DFT results

Formula	Case	Method	Remark	log10 k_hop(250 °C) in s⁻¹, minimum-Em vacancy jump, vacancy charge +2	log10 k_hop(400 °C) in s⁻¹, minimum-Em vacancy jump, vacancy charge +2
O-site vacancy in amorphous quaternary In–Ga–Zn–O, In:Ga:Zn = 1:2:1	averaged across sites	HISS + transition-state theory with r2SCAN prefactors	a learned potential made the glass; not checked against measurements; leaves out hops that are too fast for the theory, which lowers the mean	6.4	7.9